[HSE12s] Ti4Cu3Al (P4mm, no. 99), neutral copper-site vacancy (site 3 of 3), 32 atoms per supercell: average DOS within approximately ±0.4 eV of the Fermi level = 0.409 states/eV per atom
[hybrid DFT (HSE06)] SnHgS2 (R-3m, no. 166): computed band gap = 0.63 eV
[HSE12] CoAuCu4Sn6 (C2/m, no. 12), (100)-oriented surface, 12.5 Å thin film: work function φ = 4.52 eV
[CAM-B3LYP] Na2ZnSn2S6 (Fdd2, no. 43), indium substitutional on tin, 1 out of 8: computed energy separation between the highest filled and lowest empty states = 3.795 eV, total magnetization of the cell = 1 μB, largest single-site spin moment (m_max) = 0.656 μB
[r²SCAN+rVV10] MoNi2Si3 (Pmc21, no. 26), vanadium substitutional on molybdenum, 1 out of 4: average DOS within approximately ±0.4 eV of the Fermi level = 0.265 states/eV per atom
[HSE12s] P2S3 (Pmn21, no. 31), 2D form, 2 layers thick: ionization energy = 6.78 eV
[DFT (r2SCAN)] Na2HgBr4 (Cmmm, no. 65), neutral sodium-site vacancy, 28 atoms per supercell: total magnetization of the cell = 1 μB, largest single-site spin moment (m_max) = 0.093 μB
[MS1] 2×2×2 charge-density-wave TiSe2, 2D form, 1 ML: conduction band minimum below the vacuum level = 5.25 eV
[DFT (PBEsol)] Pt5Al (C2/m, no. 12), (100)-oriented surface, 5.7 Å thin film: work function φ = 5.49 eV
[DFT (r2SCAN)] Ta3W3C2N4 (P3m1), P substituting for N (site 3 of 4), 1 in 16: average DOS within approximately ±0.4 eV of the Fermi level = 0.164 states/eV per atom
[BEEF-vdW] CrAg3Se4 (P-43m, no. 215): average DOS within approximately ±0.4 eV of the Fermi level = 0.584 states/eV per atom, spin polarization ratio near the Fermi energy = 42.07 %, largest single-site spin moment (m_max) = 1.850 μB
[DFT-LDA] PbMn2Br6 (C2/m, no. 12), 2D form, 2 layers thick (remark: doubtful): orientationally averaged effective hole mass (harmonic average) = 0.769 m_0
[DFT (r2SCAN)] InGa3Al4P8 (R3m, no. 160), neutral gallium-on-aluminum antisite defect (site 2 of 4), 48 atoms per supercell: average nearest-neighbor outward relaxation at the defect site = -0.002 angstrom, largest displacement of a host atom = 0.003 angstrom
[DFT (r2SCAN)] NbVF6 (Fm-3m, no. 225), hafnium substitutional on niobium, 1 out of 4 (remark: not the ground state): average DOS within approximately ±0.4 eV of the Fermi level = 0.474 states/eV per atom, spin polarization ratio near the Fermi energy = -20.18 %, total magnetization of the cell = 8.912 μB, largest single-site spin moment (m_max) = 2.344 μB
[DFT-LDA] InGa3As4 (Pmm2, no. 25), neutral interstitial copper atom, 32 atoms per supercell: computed energy separation between the highest filled and lowest empty states = 0.000 eV
[DFT (PBEsol)] Cs2AlH5 (P4/mmm, no. 123): formation energy = -0.29 eV/atom
[MS-PBEl] BaCaRu2O6 (Pmn21, no. 31) (remark: doubtful: it includes the strain energy of another functional's geometry): energy of mixing ΔE_mix (reference states: CaRuO3 and BaRuO3, both in space group Pnma) = 60.38 meV per atom
[DFT (r2SCAN)] Ti6PdBi (Pm-3, no. 200), neutral palladium-site vacancy, vs. pure elements, 32 atoms/cell: defect formation energy = 4.70 eV
[SevenNet-l3i5 (machine-learned potential)] CoNiTe4 (C2/m), (010) surface, 3.8 Å film: γ_surf = 0.39 J/m2
[DFT (PBEsol)] Mn3Fe, (0001) film, about 12 Å thick ({0001} on the underlying hexagonal axes), with Co for the outermost Fe: mean nearest-neighbour distance = 2.325 angstrom, out-of-plane distance between the outermost atoms = 9.718 angstrom, distance from a substituted site to the nearest host atom in the film = 2.358 angstrom
[DFT-LDA] MgCdSe2 (Pmc21, no. 26), indium substitutional on cadmium, 1 out of 8 (remark: doubtful: it includes the strain energy of another functional's geometry): substitution energy = 0.97 eV
[DFT (r2SCAN)] TiPdAl (P63/mmc, no. 194): average DOS within approximately ±0.2 eV of the Fermi level = 0.707 states/eV per atom
[r²SCAN+D4] CaMg5As4 (P-3m1, no. 164): volume = 22.0 Å³/atom
[DFT (PBEsol)] SrAg5In (I-4m2), (100) surface, 3.6 Å film (remark: doubtful): average DOS within approximately ±0.2 eV of the Fermi level = 0.460 states/eV per atom
[BEEF-vdW] Th2Pd2In (P4/mbm, no. 127), (100)-oriented surface, 15.6 Å thin film (remark: doubtful: it includes the strain energy of another functional's geometry): γ_surf = 1.48 J/m2
[DFT (PBEsol)] HfZr2Cr2N5 (C2/m): magnetic moment per atom = 0.46 μ_B/atom
[mBEEF] Ti6Al2P (P-62m, no. 189): average DOS within approximately ±0.4 eV of the Fermi level = 0.849 states/eV per atom
[r²SCAN+SOC] TiTaW2 (F-43m, no. 216), (110)-oriented surface, 11.2 Å thin film: average DOS within approximately ±0.2 eV of the Fermi level = 1.139 states/eV per atom
[hybrid DFT (HSE06)] SrYCuSe3 (Cmcm, no. 63), manganese substitutional on copper, 1 out of 6 (remark: doubtful: the moment doesn't fit the electron count, so bands are partly filled on this k-mesh): computed largest energy gap near the Fermi level = 1.706 eV, computed energy separation between the highest filled and lowest empty states = 0.000 eV, total magnetization of the cell = 4.988 μB, largest single-site spin moment (m_max) = 4.355 μB
[hybrid DFT (HSE06)] TaPd9Sb2 (P4/mmm), neutral Sb vacancy, 24-atom cell, from the pure elements (remark: doubtful: it includes the strain energy of another functional's geometry): defect formation energy = 1.95 eV
[DFT (r2SCAN)] Ti2Ni2Cu2InAl (P-4m2, no. 115): length of lattice vector a = 4.237 angstrom, cell parameter along the c axis = 6.075 angstrom
[DFT (PBEsol)] potarite (PdHg) (P4/mmm, no. 123): average DOS within approximately ±0.4 eV of the Fermi level = 0.292 states/eV per atom, VRH shear modulus G = 39.11 GPa, Hill Young's modulus E_H = 107.7 GPa, elastic stiffness c11 = 200.4 GPa, elastic stiffness c12 = 103.1 GPa, elastic stiffness c13 = 131.1 GPa